Calculated properties

crystal; case; functional; remark; thermodynamic charge transition level ε(+1/0) relative to the valence band maximum of monolayer WS2 [eV]
W_Hf near the interface of monolayer WS2 capped with amorphous HfO2; distance to interface 1 = 2.3 Å, in a-HfO2, O coordination number 6; HISS; "one site in one model; one charge is only metastable; the same calculation in HSE06 missed its lab check"; 2.87